Calculations on Zn4Pt15Co [P4/mmm] with r²SCAN yield a Co-projected spin moment magnitude from a calculation with spin-orbit coupling of 2.32 Bohr magnetons.
Calculations on SnFeSr2O6 [Fm-3m] with r²SCAN+U yield a Fe-projected spin moment magnitude from a calculation with spin-orbit coupling of 3.57 Bohr magnetons and a net spin moment with SOC of 4.00 μB per formula unit.
Calculations on Pt3FeY2Si4 [P-4m2] with r²SCAN yield a Fe-projected spin moment magnitude from a calculation with spin-orbit coupling of 2.21 Bohr magnetons.
Calculations on YbRh2Si2 (ytterbium dirhodium disilicide) [I4/mmm] with r²SCAN yield an Yb-projected spin moment magnitude from a calculation with spin-orbit coupling of 0.13 Bohr magnetons and a net spin moment with SOC of 0.14 μB per formula unit.
With r²SCAN+U+rVV10, we obtain for VLi2I4 [Cmmm] a V-projected spin moment magnitude from a calculation with spin-orbit coupling of 2.71 Bohr magnetons.
With r²SCAN+U, we obtain for SnCo3O8 [P6_3mc] a Co-projected spin moment magnitude from a calculation with spin-orbit coupling of 0.94 Bohr magnetons and a net spin moment with SOC of 3.00 μB per formula unit.
With r²SCAN+rVV10, we obtain for UCe2Na2Se6 [C2/m] a Ce-projected spin moment magnitude from a calculation with spin-orbit coupling of 1.00 Bohr magnetons, a U-projected spin moment magnitude from a calculation with spin-orbit coupling of 1.86 Bohr magnetons and a net spin moment with SOC of 1.90 μB per formula unit.
With r²SCAN+U, we obtain for RbWF6 (rubidium hexafluorotungstate(V)) [P-1] a W-projected spin moment magnitude from a calculation with spin-orbit coupling of 0.43 Bohr magnetons and a net spin moment with SOC of 0.96 μB per formula unit.
Calculations on Mn2SrTlBr8 [P-3] with r²SCAN+U+rVV10 yield a Mn-projected spin moment magnitude from a calculation with spin-orbit coupling of 4.27 Bohr magnetons and a net spin moment with SOC of 9.02 μB per formula unit.
Calculations on PaCe2Ca3N6 [C2/m] with r²SCAN yield a Ce-projected spin moment magnitude from a calculation with spin-orbit coupling of 0.46 Bohr magnetons and a net spin moment with SOC of 0.98 μB per formula unit.
Calculations on IrTiScO6 [P-31c] with r²SCAN yield an Ir-projected spin moment magnitude from a calculation with spin-orbit coupling of 0.66 Bohr magnetons.
Calculations on Pt2Co3Fe2 [C2/m] with r²SCAN yield a Fe-projected spin moment magnitude from a calculation with spin-orbit coupling of 3.12 Bohr magnetons, a Co-projected spin moment magnitude from a calculation with spin-orbit coupling of 2.02 Bohr magnetons, a Pt-projected spin moment magnitude from a calculation with spin-orbit coupling of 0.34 Bohr magnetons and a net spin moment with SOC of 12.35 μB per formula unit.